{"formula": "BaLaAl₆", "sg": "No. 51", "xc": "r2SCAN", "ρ [g/cc]": 3.76, "E_compound − E_competing phases [meV atom⁻¹]": 34, "crystal binding energy relative to isolated atoms [eV per atom]": 3.80, "electronic DOS g(EF) [per eV per atom]": 0.37}
{"formula": "CuAlS2, doped with 10^17 cm⁻³ Zn, grown at 500 °C with anion share 1 and copper share 1", "xc": "VASP (PBEsol)", "common logarithm of the number of holes per cubic centimeter": 19.61, "acceptor ionization energy [eV]": 0.215, "log₁₀(compensating charge density/cm⁻³)": 14.38, "chemical-potential supersaturation [eV]": -0.584}
{"formula": "TbNiGa₂", "sg": "No. 63", "xc": "r2SCAN", "formation energy per atom [eV per atom]": -0.70}
{"formula": "Ni₉Sb₄As₆", "sg": "No. 11", "xc": "r2SCAN", "ρ [g/cc]": 8.04, "E_compound − E_competing phases [meV atom⁻¹]": 41, "crystal binding energy relative to isolated atoms [eV per atom]": 3.88, "electronic DOS g(EF) [per eV per atom]": 0.48}
{"formula": "Sm₃Ni₂RuAl₃", "sg": "No. 189", "xc": "r2SCAN", "volume [Å3/atom]": 19.2}
{"formula": "Ca₂MgS₃", "sg": "No. 10", "xc": "HSE06", "calculated E_gap [eV]": 3.77}
{"formula": "BaCuSb", "sg": "No. 194", "xc": "r2SCAN", "total magnetic moment per atom [Bohr magnetons per atom]": 0.00}
{"formula": "NaSrTbCl₆", "sg": "No. 143", "xc": "r2SCAN", "formation energy per atom [eV per atom]": -2.58}
{"formula": "Ba2Pd2Al", "sg": "Fdd2", "xc": "r2SCAN", "formation energy per atom [eV per atom]": -0.61}
{"formula": "CdCl2-type cadmium(II) bromide", "expt.": "band gap 4.5 eV", "xc": "HSE06", "calculated E_gap [eV]": 4.02}
{"formula": "ScMo6S8", "sg": "P-1", "xc": "r2SCAN", "largest atomic magnetic moment [μB]": 0.19, "Js [T]": 0.00, "absolute DOS spin polarization at EF [%]": 0.0, "energy of the lowest non-ferromagnetic order relative to the ferromagnetic state [meV per magnetic atom]": -4}
{"formula": "lead(II) tellurite", "sg": "No. 107", "xc": "HSE06", "calculated Eg (direct) [eV]": 3.43}
{"formula": "CdGa2S4", "sg": "I-42m", "case": "(103) surface", "xc": "HSE06, with the vacuum from r2SCAN+rVV10", "HSE06 ionization potential of the most stable surface [eV]": 7.25, "electron affinity χ calculated with HSE06 [eV]": 4.38}
{"formula": "Ba₃Al₅", "sg": "No. 194", "xc": "PBE", "formation energy per atom [eV per atom]": -0.25}
{"formula": "Sc₂NCl₂", "sg": "No. 166", "xc": "rev-vdW-DF2", "isolated-layer ionization energy IE (work function if metallic) [eV]": 4.64, "vacuum potential step across an isolated monolayer [eV]": 0.00, "calculated Eg(monolayer) − Eg(bulk) [eV]": 0.00, "net sheet magnetisation of a free-standing layer [μB per nm²]": 0, "exfoliation energy (E_exf) [meV Å⁻²]": 16.2}
{"formula": "SrSn2S3", "sg": "I4/mmm", "xc": "r2SCAN", "volume [Å3/atom]": 25.7}